Calculated properties

Zr5Pb3 on ZnS(001)
functional: r²SCAN
interface energy: -0.28 J/m²

Cu<sub>2</sub>Sb/N-terminated diamond(100) metal-semiconductor junction
functional: r²SCAN
interface energy: 3.59 J/m²